Computed values

Within optB88-vdW//r2SCAN+rVV10, the reaction O-H* + MoF6 → O-MoF5* + HF (with that O pulled off the surface in the product's settled form) on non-crystalline TiO2 with 4.1 surface OH groups per square nanometer (cell footprint 1.46 nm²) (remark: r2SCAN+rVV10 missed its lab check on barriers; a higher saddle may lie on the way; an unconfirmed saddle; one patch of a glass that a learned potential made) is found to have a ΔE‡ (from the adsorbed state) of 0.61 eV and a ΔETS (vs. separated reactants) of -0.16 eV.